Computed values

Si-site P at the (113) twin boundary in the C54 phase of TiSi2, 1 solute atom per 0.72 nm², axes chosen with a < b < c by r2SCAN (remark: not checked against measurements) => segregation energy from a substitutional site in bulk TiSi2 (negative if bound) (most stable site) -0.20 eV
P substituting for Ti at the coincidence interface of C54 TiSi2(001) with Ti-terminated TiN(111), substituting for Ti 0.9 Å from the interface plane, one solute atom per 1.38 nm², matched at 7:19 surface cells, rotated by 4.2°, TiN strained by -3.1% and -3.6%, with a the shortest axis and c the longest by r2SCAN (remark: not checked against measurements; an idealized interface, with no sites tried inside the TiN; the host has moments that may be an artifact; the interface was relaxed in a higher electronic state; the solute relaxes over 1 Å off that site) => segregation energy from a substitutional site in bulk TiSi2 (negative if bound) -3.25 eV
Ti substituting for Si at the coincidence interface of C54 TiSi2(001) with bcc Ta(110), substituting for Si 0.9 Å from the interface plane, one antisite atom per 1.18 nm², matched at 6:15 surface cells, rotated by 10.7°, Ta strained by 1.6% and 0.2%, with a the shortest axis and c the longest by r2SCAN (remark: not checked against measurements; an idealized interface, with no sites tried inside the Ta) => segregation energy from a substitutional site in bulk TiSi2 (negative if bound) -0.93 eV
Cl substituting for Si at the coincidence interface of C54 TiSi2(001) with two sheets of graphene, one solute atom per 0.59 nm², matched at 1:4 surface cells, rotated by 0.1°, graphene strained by -2.8% and -3.4%, with a the shortest axis and c the longest by rev-vdW-DF2 (remark: not checked against measurements; an idealized interface, with no sites tried inside the graphene) => segregation energy from a substitutional site in bulk TiSi2 (negative if bound) (most stable site) -2.34 eV
substitutional Al on the Ti site at the coherent C54 TiSi2(001)/O-terminated α-quartz SiO2(0001) interface, substituting on the most compressed Ti site, one solute atom per 0.59 nm², matched at 1:1 surface cells, rotated by 0.1°, SiO2 strained by -2.9% and -3.4%, with a the shortest axis and c the longest by r2SCAN (remark: not checked against measurements; an idealized interface, with no sites tried inside the SiO2; the solute relaxes over 1 Å off that site) => segregation energy from a substitutional site in bulk TiSi2 (negative if bound) -2.79 eV
B substituting for Si at the coincidence interface of C54 TiSi2(001) with Si-terminated 3C-SiC(111), substituting on the most compressed Si site, one solute atom per 0.59 nm², matched at 3:7 surface cells, rotated by 10.7°, SiC strained by 1.6% and 1%, with a the shortest axis and c the longest by r2SCAN (remark: not checked against measurements; an idealized interface, with no sites tried inside the SiC; the solute relaxes over 1 Å off that site) => segregation energy from a substitutional site in bulk TiSi2 (negative if bound) -0.95 eV
Si substituting for Ti at the coincidence interface of C54 TiSi2(001) with Ta-terminated WC-type TaN(0001), one antisite per 1.38 nm² of interface, 7:19 surface-cell match, rotation angle 4.2°, TaN under -1.2% and -1.8% in-plane strain, a shortest, c longest by RPBE (remark: not checked against measurements; an idealized interface, with no sites tried inside the TaN) => segregation energy from a substitutional site in bulk TiSi2 (negative if bound) (most stable site) -3.13 eV
As substituting for Si at the coincidence interface of C54 TiSi2(001) with Ru(0001), substituting on the most open Si site, one solute atom per 0.79 nm², matched at 1:3 surface cells, rotated by 29.9°, Ru strained by 2% and 1.4%, with a the shortest axis and c the longest by r2SCAN (remark: not checked against measurements; an idealized interface, with no sites tried inside the Ru) => segregation energy from a substitutional site in bulk TiSi2 (negative if bound) -0.07 eV